Simulation summary

crystal & space group & case & theory & remark & result \\
\hline
GeRu & No. 12 & - & hybrid DFT (HSE06) & - & density of states within about 0.2 eV of the Fermi level 0.422 states/eV per atom \\
KNi$_2$P$_2$Sb$_2$ & No. 71 & +1.5% shear, axes [010] and [001] & DFT (r2SCAN) & - & density of states within about 0.2 eV of the Fermi level 0.407 states/eV per atom; energy relative to the unstrained cell 0.349 meV/atom; shear stress 0.299 GPa \\
Ge$_2$Ni$_3$Pt & No. 187 & - & WC & - & density of states within about 0.2 eV of the Fermi level 0.625 states/eV per atom \\
B2 GeTe & - & - & OFR2 & - & density of states within about 0.2 eV of the Fermi level 0.638 states/eV per atom; mean Fermi velocity 9.546 10⁵ m/s \\
trigonal Ga1 Pb1 Pt4 Y2 & P-3m1, no. 164 & - & DFT-LDA & - & density of states within about 0.2 eV of the Fermi level 0.562 states/eV per atom \\
BiCaIn$_2$ & No. 123 & - & WC & - & density of states within about 0.2 eV of the Fermi level 0.444 states/eV per atom \\
CuPbOS & P4/nmm & - & hybrid DFT (HSE06) & doubtful: the average over energy may be far from the value at the Fermi level itself, and can even change the other way & density of states within about 0.2 eV of the Fermi level 0.250 states/eV per atom \\
AgCu$_7$ & No. 225 & - & DFT (r2SCAN) & - & density of states within about 0.2 eV of the Fermi level 0.306 states/eV per atom; shear modulus (Hill average) 57.03 GPa; Young's modulus (Hill average) 152.0 GPa; elastic constant C11 189.6 GPa; elastic constant C12 132.5 GPa; elastic constant C44 90.38 GPa \\
Mn3As & Pm-3n & - & hybrid DFT (HSE06) & - & density of states within about 0.2 eV of the Fermi level 0.518 states/eV per atom; spin polarisation near the Fermi level -58.75 %; largest spin moment on one atom 3.389 μB \\
Cd$_5$Se$_2$Te$_3$ & No. 71 & - & DFT (r2SCAN) & - & density of states within about 0.2 eV of the Fermi level 0.254 states/eV per atom \\
BaLaMn2S5 & P4/mmm & at 4 GPa & DFT (PBEsol) & - & density of states within about 0.2 eV of the Fermi level 0.412 states/eV per atom; spin polarisation near the Fermi level -28.82 %; largest spin moment on one atom 3.172 μB; magnetocrystalline anisotropy (positive for an easy axis) 0.005 meV/atom; magnetocrystalline anisotropy per volume (positive for an easy axis) 0.042 MJ/m³; orbital moment of the most magnetic element 0.015 μB \\
BaIr2BAs & I4mm & +3.6% shear strain between [110] and [001] & DFT-LDA & - & density of states within about 0.2 eV of the Fermi level 0.278 states/eV per atom; energy relative to the unstrained cell 3.796 meV/atom; shear stress 1.827 GPa \\